DFT results

crystal, space group, case, functional, remark, result
Pd2Au3NiIn3, "P-62m, no. 189", P = 5 GPa, PET-OMat-S (machine-learned potential), -, volume 17.2 Å³ per atom
TaCu2Al5, "I4/mmm, no. 139", -, r²SCAN+rVV10, -, density of states within about 0.2 eV of the Fermi level 0.351 states/eV per atom
La2PbI2, "R-3m, no. 166", "biaxially strained by +1% in the (001) plane, cell otherwise fixed", GW (G₀W₀@r²SCAN), -, theoretical smallest direct gap 0.997 eV; median energy of the optical transitions 2.650 eV
BaMn2NP, "Cmcm, no. 63", P = 10 GPa, DFT-PBEsol, not the ground state, magnetic moment 0.35 μB per atom